At the optPBE-vdW level, the (10-10) surface of La3RhAl3Sn2 (P-62m) (19.3 Å film) shows a computed band gap of 0.00 eV.